Simulation summary

Formula  Space group  System  Functional  Remark  Result
AsNS2F6  C2/m  under an applied pressure of 1.5 GPa  optB88-vdW  without LO-TO splitting  highest zone-center phonon 1480 cm⁻¹
Pt2AgZn  Pmm2  -  WC  doubtful: it includes the strain energy of another functional's geometry  formation energy -0.19 eV per atom
Hf2CN  I41/amd  -  DFT (PBEsol)  -  density of states within about 0.2 eV of the Fermi level 0.216 states/eV per atom
rutile-type ruthenium dioxide  -  (001) biaxial strain, ε = -0.75%  r2SCAN meta-GGA  -  strain normal to the (001) plane 0.541 %
Ni3PtAl8  Pm-3m  -  DFT (PBEsol)  -  formation energy -0.54 eV per atom
Sc2GeS4  R-3m  -  DFT-LDA  -  formation energy -0.93 eV per atom
Sn3Mg3S5Te  P3m1  -  DFT (PBEsol)  -  volume 27.7 Å³ per atom
Hf3ZrRh2  P4mm  -  PBEsol+DMFT  -  computed band gap 0.00 eV
KRbAsOF5  Imm2  -  r2SCAN meta-GGA  doubtful  hole mass (harmonic mean over directions) 3.628 m_e
Sr2Sc2O5  C2/m  -  MS-PBEl  doubtful: it includes the strain energy of another functional's geometry  formation energy -3.11 eV per atom
4H-tin disulfide  P63mc  -  rev-vdW-DF2  -  volume 23.1 Å³ per atom
CaClI  C2/m  -  rVV10  -  volume 34.0 Å³ per atom
inverse perovskite Sc3InN  -  [110] axis strained uniaxially by -3.6%  r2SCAN meta-GGA  -  lowest optical phonon at the zone centre (negative if imaginary) 150.0 cm⁻¹
RhInO4  P21/c  -  DFT-LDA  doubtful: it includes the strain energy of another functional's geometry  formation energy -1.33 eV per atom
HgGeO3  R-3c  -  DFT-LDA  doubtful: the gap is so narrow that the bands may be crossed or inverted  computed band gap 0.02 eV
AgCd2GaSe2S2  Fmm2  -  MACE-MPA-0 (machine-learned potential)  -  formation energy -0.56 eV per atom